Computed values

Crystal  System  Functional  Remark  Result
bare Si(100) showing the p(2×2) buckled-dimer structure  reaction HfCp(NMe2)3 → Hf(C5H5)(NMe2)2* + NMe2* (dissociative adsorption), 1.18 nm² surface cell  rev-vdW-DF2//r2SCAN+rVV10  r2SCAN+rVV10 missed its lab check on barriers; a barrierless path may exist; a higher saddle may lie on the way; a lower path may exist; the saddle covers only a later part of the step; the saddle covers only part of the step  backward reaction barrier 0.62 eV
hydroxylated monoclinic HfO₂(1̄11), with 2.3 terminal OH and 2.3 bridging OH per nm²  reaction O-H* + O-SiH3* → (O)2SiH2* + H2 (later ligand exchange; following O-H* + SiH3(NiPr2) → O-SiH3* + HNiPr2; the grafted Si is bonded to two O of the surface), 1.31 nm² supercell  HSE06-D3(BJ)//r2SCAN+rVV10  r2SCAN+rVV10 missed its lab check on barriers; a higher saddle may lie on the way; the saddle covers only a later part of the step; the saddle covers only part of the step  reverse activation barrier Ea,r with respect to the adsorbed products 0.16 eV
otherwise H-covered Si(001)-2×1  reaction GeCl3* + H* → GeCl2* + HCl(g) (elimination from an adsorbed fragment; the group's Cl leaves with the other site's H) at neighbouring atoms of two dimers in one row (Ge-GeCl3 and Ge-H), 2.36 nm² cell  HSE06-D3(BJ)//r2SCAN+rVV10  not checked against measurements; the path's product lies well above the lowest  reverse activation barrier Ea,r with respect to the adsorbed products 0.14 eV
α-cristobalite SiO₂(101) surface with 4.9 single silanols/nm²  etch step (*O)TiF3 + H2O(g) → *OH + TiF3(OH)(g) (H2O breaking the last Ti-O back bond; once the site has reacted with 2 HF; Ti in place of the reacting Si atom; the site also has a dative bond to *OH), 1.63 nm² surface cell  r2SCAN+rVV10  this method missed its lab check on barriers; a higher saddle may lie on the way; the saddle covers only a later part of the step; the saddle covers only part of the step  back-reaction barrier from an intermediate 0.81 eV
a regular Si-Si bond near the interface of SiO2 on Si(001) (model 2)  1.9 Å into the Si from interface 1, total charge +1, reaction: Si-H-Si → Si-Si + H on a nearby anion  HISS  one path at one site in one model; the products have a lower arrangement; not checked against measurements  activation energy for the reverse reaction, Ea,r 0.83 eV; energy of reaction (final minus initial state) 0.84 eV
otherwise clean Ge(001)-2×1  reaction NH2* → NH* + H* (decomposition of an adsorbed fragment; the group's H moves to a surface Ge atom that is two bonds from its site, and its N atom bonds to a surface Ge atom that is bonded to its site) at neighbouring atoms of two dimers in one row (Ge-NH2 and Ge-H), 2.56 nm² cell  r2SCAN+rVV10  this method missed its lab check on barriers; a spin crossing wasn't calculated; a state with two lone dangling bonds may have a lower, spin-polarized form; its electronic state is in doubt; may be too high, as neighbouring dimers tilt alike at a saddle  backward reaction barrier 1.13 eV
β-Si3N4(0001) with 6.0 NH2 and 6.0 NH per nm²  etch step (*N)SiF3 + HF(g) → *NH + SiF4(g) (HF breaking the last Si-N back bond; once the site has reacted with 2 HF; the site also has a dative bond), 1.50 nm² cell  ωB97M-V//r2SCAN+rVV10  r2SCAN+rVV10 missed its lab check on barriers; a higher saddle may lie on the way; other bonds change too; the by-product is still bonded; the reference surface relaxed to a lower form; the saddle covers only a later part of the step; the saddle covers only part of the step  reverse barrier height referenced to the adsorbed products 1.63 eV
bare InAs(111)B surface in its (2×2) phase  reaction PH3(g) → PH2* + H* (dissociative adsorption) at two atoms of one trimer (bare As and bare As), 1.92 nm² surface cell  RPBE//r2SCAN+rVV10  r2SCAN+rVV10 missed its lab check on barriers; other bonds change too  backward reaction barrier 0.53 eV
clean AlAs(001)-c(4×4)β  reaction Ga(C2H5)3(g) → Ga(C2H5)2* + C2H5* (dissociative adsorption) at the two atoms of one dimer (bare As and bare As), the dimer is the middle one of its block, 1.28 nm² cell  HSE06-D3(BJ)//r2SCAN+rVV10  r2SCAN+rVV10 missed its lab check on barriers; other bonds change too  backward reaction barrier 0.70 eV
Si_2O≡Si dangling bond near the Si(001)/HfO₂ interface  0.4 Å into the Si from interface 1, the upper (001) face of Si against HfO2, total charge 0, reaction: Si-H + H′2 → Si-H′ + HH′  r²SCAN  one path at one site in one model; the products have a lower arrangement; the same calculation in HSE06 missed its lab check  activation energy for the reverse reaction, Ea,r 1.89 eV; energy of reaction (final minus initial state) 0.16 eV
SiO₂ on Si₀.₇₅Ge₀.₂₅(001) coherently strained to Si  Si dangling bond (backed by two Si and one Ge, a centre of the Pb family) near the interface, 0.9 Å into the Si0.75Ge0.25 from interface 1, total charge 0, reaction: Si-F + H2O → Si-OH + HF  r2SCAN+rVV10  one path at one site in one model; not checked against measurements  activation energy for the reverse reaction, Ea,r 0.92 eV
O vacancy near the SiO₂/strained-Si₀.₅Ge₀.₅(001) interface, strain set by Si  5.7 Å into the amorphous SiO2 from interface 1, total charge 0, reaction: Si-Si + HF → Si-F + H-Si  r2SCAN+rVV10  one path at one site in one model; not checked against measurements  activation energy for the reverse reaction, Ea,r 3.73 eV
regular O atom near the interface of Al2O3 on cation-terminated In0.5Ga0.5As(001)  0.5 Å into the amorphous Al2O3 from interface 1, the upper cation-terminated (001) face of In0.5Ga0.5As against Al2O3, total charge +1, reaction: H in a bond of the channel → H on the interface's O  HISS  one path at one site in one model; the bonds that change differ from those named; the products have a lower arrangement; not checked against measurements  activation energy for the reverse reaction, Ea,r 0.55 eV; energy of reaction (final minus initial state) 0.46 eV
AlN(0001), with three F for every four top Al atoms  etch step *AlF + HF(g) → *AlF-F + H (on 1 N) (HF splitting its H-F bond), at a site with one Al that starts bonded to F at 1.67, N at 1.91, N at 1.93 and N at 1.93 Å, 1.00 nm² cell  rev-vdW-DF2//r2SCAN+rVV10  not checked against measurements; a higher saddle may lie on the way; the polar slab has an unscreened field; the saddle covers only a later part of the step; the saddle covers only part of the step  ΔE‡_rev 0.67 eV
fluorinated anatase TiO₂(001) carrying 4.7 atop F per square nanometre  etch step *TiF + *O + HF(g) + HF(g) → *TiF-F + *O-H + HF(g) (HF splitting its H-F bond over TiF and O, with a second HF as the proton's relay), 1.28 nm² surface cell  RPBE//r2SCAN+rVV10  not checked against measurements; a higher saddle may lie on the way; the saddle covers only a later part of the step; the saddle covers only part of the step  ETS − E_intermediate for the reverse step 0.49 eV
bare GaN(10-10)  etch step CF3I(g) → CF3 (on 1 Ga) + I (on 1 Ga), where the CF3 is held only through its F, with no bond from its C to the surface (CF3I breaking its C-I bond), 0.99 nm² cell  rev-vdW-DF2//r2SCAN+rVV10  not checked against measurements; a far lower form of the product probably exists  ΔE‡_rev -0.05 eV
near-interface V_O for SiO₂ on polar 4H-SiC faces, model 3  1.9 Å into the amorphous SiO2 from interface 1, the Si face, (0001), of 4H-SiC against SiO2, total charge 0, reaction: Si-Si + H2 → Si-H + H-Si  r²SCAN  one path at one site in one model; not checked against measurements  activation energy for the reverse reaction, Ea,r 2.59 eV